PBEsol run on Cu3Au-type PdAu3 finished: V/N = 16.4 Å^3/atom
M11 run on ordered In0.25Al0.75P (space group Amm2) finished: theoretical E_gap = 6.19 eV
BEEF-vdW run on Mg2Cu6B (space group Fm-3m) (remark: without LO-TO splitting) finished: highest-frequency Γ mode without LO–TO splitting = 542 cm-1
HSE06+D3(BJ) run on ordered AgBr0.5I1.25Cl0.25 (space group Cm) (remark: doubtful: it includes the strain energy of another functional's geometry) finished: formation energy = -0.39 eV per atom
r2SCAN run on Cs2K3NaH4Br2 (space group Amm2) (remark: doubtful) finished: harmonic mean of the directional hole effective masses = 2.476 m_e
r2SCAN run on BaCaZn (space group P4/nmm) finished: V/N = 36.3 Å^3/atom
PBEsol on HSE06 bands with spin–orbit coupling run on In2BP3 (space group I-4m2) finished: directionally averaged electron mobility at 300 K = 176.8 cm² V⁻¹ s⁻¹, in-plane (basal) electron mobility at 300 K = 210.5 cm² V⁻¹ s⁻¹, electron mobility μ_e in the c direction at 300 K = 109.3 cm² V⁻¹ s⁻¹, average in-plane electron mobility at 300 K (strain plane) = 210.5 cm² V⁻¹ s⁻¹, electron mobility perpendicular to the strained plane at 300 K = 109.3 cm² V⁻¹ s⁻¹, directionally averaged hole mobility at 300 K = 277.0 cm² V⁻¹ s⁻¹
PBEsol run on ZnTi5 (space group P-6m2), on the lattice of MgTi5 finished: theoretical E_gap = 0.00 eV
r2SCAN+SOC run on ordered ScAgAl0.75In0.25 (space group Imm2) finished: V/N = 19.3 Å^3/atom
PBEsol run on AlBN2 (space group R3m), +0.8% uniaxial strain along [0001] finished: strain energy per atom = 1.020 meV per atom, uniaxial tensile stress (negative in compression) = 5.077 GPa
PET-OMAD-S+D3(BJ) (machine-learned potential) run on ordered Ba0.5Ca0.5Ag2S2 (space group C2/m) (remark: without LO-TO splitting) finished: highest-frequency Γ mode without LO–TO splitting = 298 cm-1
r2SCAN run on Ti5Ge (space group Cmmm) finished: V/N = 16.4 Å^3/atom
r2SCAN run on BaCa2PSb (space group P4mm) finished: lattice parameter along the a axis = 5.241 Å, lattice parameter c = 6.993 Å, calculated density = 3.200 g cm⁻³, mean nearest-neighbour distance = 2.925 Å
r2SCAN run on CdPbP2 (space group I-42d), on the lattice of CdGeP2 finished: mean nearest-neighbour distance = 2.431 Å, mean bond length between the Pb site and its 4 nearest neighbours = 2.476 Å
PBEsol run on ZrSi4C5 (space group I-4) finished: lowest zone-centre optic mode frequency (negative when imaginary) = 226.1 cm-1
SevenNet-l3i5 (machine-learned potential) run on In5N4P (space group R3m), at 5 GPa finished: lowest zone-centre optic mode frequency (negative when imaginary) = 35.18 cm-1
SevenNet-l3i5 (machine-learned potential) run on PtNi (space group R-3m), +1% biaxial strain in the (11-20) plane, other dimensions held (remark: without LO-TO splitting) finished: highest-frequency Γ mode without LO–TO splitting = 249 cm-1
r2SCAN run on Ti2VSi2 (space group P4/mbm), +0.5% uniaxial strain along [110] finished: lowest zone-centre optic mode frequency (negative when imaginary) = 148.0 cm-1
MACE-MPA-0 (machine-learned potential) run on Ag2InBSe4 (space group I-4) (remark: without LO-TO splitting) finished: highest-frequency Γ mode without LO–TO splitting = 493 cm-1
r2SCAN run on YAu4In (space group Cmmm) finished: density of electronic states g(E) within roughly 0.2 eV on either side of the Fermi level = 0.330 states/eV per atom, directionally averaged bare plasma frequency = 4.997 eV, orientation-averaged ρλ product = 15.41 10⁻¹⁶ Ω m²
HSE06 run on GaAs, +3.6% uniaxial strain along [111], other dimensions held finished: theoretical E_gap = 0.97 eV; vs expt.: unstrained GaAs (cubic, F-43m): band gap = 1.4 eV (298 K)
PET-OMAD-S (machine-learned potential) run on ordered Cd0.8Zn0.2Te (space group I-4m2) finished: stiffness matrix element C44 = 21.20 GPa, Poisson's ratio (Voigt–Reuss–Hill average) = 0.338, polycrystalline P-wave velocity = 3.252 km/s, v_t (polycrystal) = 1.611 km/s, elastic Debye temperature θ_D = 167.9 K
r2SCAN run on Sc3As2S (space group Immm), -2% biaxial strain in the (100) plane finished: first-shell Sc bond distance (max.) = 2.689 Å, lattice strain Δd/d_0 of the (100) planes = 1.230 %
r2SCAN+rVV10 run on TiAl2 (space group Pmmn) finished: theoretical E_gap = 0.00 eV